| Compound | Symmetry | Functional | Result |
|---|---|---|---|
| GaMgCaSr | F-43m | r²SCAN | shortest Ca–Mg distance 3.37 angstrom; shortest Sr–Ga distance 3.37 angstrom |
| Cr2MnS4 | C2/m | r²SCAN | ⟨μ_spin(Mn)⟩ including induced moments 4.7 μB; ⟨μ_spin(Cr)⟩ including induced moments 2.84 μB |